DFT results

| compound | case | theory | remark | result |
|---|---|---|---|---|
| InF$_{3}$ (01-12) | reaction In(C2H5)* + F* + Zn(C2H5)2(g) → In(C2H5)2* + ZnF(C2H5)(g) at a top In atom (originally bonded to 6 F), simulation cell with a 1.17 nm² cross-section parallel to the surface | ωB97M-V//r2SCAN+rVV10 | not checked against measurements; a state may be metastable | ΔE$_{uptake}$ of the ligand 0.81 eV |
| the aqueous cleavage of the Si-Ge bond of Si(GeH3)(OH)2-GeH3 (a cluster model of SiGe) by water (helped by NH3) | 3 further explicit waters, etchant at 1 mol/L, associative path | ωB97M-V/SMD//B3LYP-D4 | this method missed its lab check; ωB97M-V's barriers for Ge and SiGe are far above those from measured etch rates | effective activation Gibbs energy at 25 °C (maximum rise above the lowest preceding minimum, reactants included) 57.1 kJ mol⁻¹; per-bond log10 TST rate (rate in s⁻¹) for 1 M etchant at T = 25 °C 2.8; per-bond log_10(k$_{TST}$/L mol⁻¹ s⁻¹) at 25 °C in the dilute limit 2.8 |
| decomposition of chemisorbed or physisorbed NH$_{3}$ to surface-bound NH$_{2}$ and H on Al/Co-terminated CoAl(110) | - | harmonic transition-state theory on optB88-vdW//rev-vdW-DF2 | the same calculation in rev-vdW-DF2 missed its lab check on barriers | lg(k$_{fwd}$/s⁻¹) at 200 °C 3.8; lg(k$_{fwd}$/s⁻¹) at 300 °C 5.3; lg(k$_{fwd}$/s⁻¹) at 400 °C 6.3; log10 of the reverse reaction rate per site in s⁻¹ at unit coverages and 300 °C 1.0; log10 of the reaction probability per gas-surface collision at 300 °C -3.0 |
| amorphous InGaZnO4 (cooled at 270 K/ps) | O atom (bonded to 1 In, 1 Ga and 1 Zn; 3.49 Å from the defect) at an O vacancy holding one H (charge -1; as H on metal; the missing O was bonded to 2 In, 1 Ga and 1 Zn; nearest metals In at 1.9 Å, Ga at 1.9 Å, Zn at 2.0 Å, In at 2.7 Å and Ga at 3.6 Å) | HSE06 on r2SCAN geometries | such values missed their lab check; a learned potential made the glass; it may ionize in a larger cell; metals trap two of the electrons, and in HSE06 such forms are almost never as stable as charge +1 | electric quadrupole coupling constant C_Q of the O-17 nucleus 5.80 MHz |
| H$_{2}$O$_{2}$ on hydroxylated wz-ZnO(10-10) (3.0 terminal OH, 3.0 bridging OH, 3.0 H$_{2}$O per nm²) | 0.75 intact molecules per nm² | HSE06-D3//r2SCAN+rVV10 | not checked against measurements | electronic adsorption energy ΔE$_{ads}$, exothermic negative -0.85 eV |
| the transition state of the gas-phase protolysis IrF6 + HI → IrF5I + HF | quartet path, step 1 of 2 | ωB97X-D3(BJ) | - | magnitude of the imaginary wavenumber 179 cm^-1; bond length d_F–I of the additional bond between the two reacting species 2.40 angstrom; bond order (Mayer) of the additional F···I bonding interaction between the reactants 0.34; Σq_Hirshfeld (atoms of reactant 1) -0.57 e; total spin population on the atoms of the first reactant 2.26 |
| gaseous Sc(MeCp)3 | name: tris(methylcyclopentadienyl)scandium | ωB97M-V//ωB97X-D3(BJ) | - | Sc 3d character of the excess-electron orbital in the relaxed anion 65 %; Sc 4s character of the excess-electron orbital in the relaxed anion 10 %; C 2p character of the excess-electron orbital in the relaxed anion 10 %; share of the attached electron's orbital in the relaxed anion not accounted for by the isolated atoms' occupied shells 14 %; r$_{rms}$ (added-electron orbital, anion at its optimized geometry) 1.7 angstrom |
| ferroelectric orthorhombic hafnium(IV) oxide | W substituting for Hf | DFT-HSE06 | - | ZPL of the conduction-band-to-defect transition (initial charge state +2) 3.10 eV; d$_{FC}$ (electron capture, initial charge state +2) 0.95 eV; mean energy of the phonons coupled to electron capture by a center of charge +2 82 meV; HR factor S, lower limit (e⁻ capture, charge state +2) 11.5; classical barrier for electron capture by multiphonon emission at a center of charge +2 1.21 eV; emission peak energy for radiative electron capture in charge state +2 2.15 eV |